DFT results

the study of adsorption in HSE06+D4 (starting from r2SCAN's structures) run on (012)-oriented Ni4Ge3Si surface in P21/m, monoclinic finished: adsorption energy of H by HSE06+D4 = -0.61 eV, adsorption energy of CH3 by HSE06+D4 = -0.44 eV, adsorption energy of H less that of CH3 by HSE06+D4 = -0.17 eV
the study of adsorption in HSE06+D4 (starting from r2SCAN's structures) run on (01-12)-oriented ReSbO6 surface in R-3, rhombohedral finished: adsorption energy of H by HSE06+D4 = -1.02 eV
the study of adsorption in HSE06+D4 (starting from r2SCAN's structures) run on (001)-oriented AgSb2As surface in P4mm, tetragonal finished: adsorption energy of H by HSE06+D4 = 0.40 eV
the study of adsorption in HSE06+D4 (starting from r2SCAN's structures) run on (011)-oriented Ni3B surface in Pnma, orthorhombic finished: adsorption energy of H by HSE06+D4 = -0.81 eV, adsorption energy of S by HSE06+D4 = -2.17 eV, adsorption energy of H less that of S by HSE06+D4 = 1.37 eV